With r2SCAN, we obtain for a neutral Ga vacancy defect in BaGa4O7 in P63/m, #176 (4e (0, 0, 0.12), Ga-rich environment) a defect formation enthalpy ΔH_f of 8.9 eV.